Computed values

Q: What does r2SCAN give for rubidium barium tungsten oxide (Rb<sub>2</sub>BaW<sub>2</sub>O<sub>8</sub>) [R-3m]?
A: The computed direct gap E<sub>g</sub>^dir is 5.55 eV.

Q: What does VASP (PBEsol with hybrid band edges) give for 550 °C-annealed GaAs with a GaP content of 20% and magnesium doping of 10^17.25 cm⁻³ (growth conditions: 800 °C, anion share 0.22, 10^−1 bar hydrogen)?
A: The acceptor ionisation energy is 0.0241 eV and the solute supersaturation Δμ is -0.439 eV.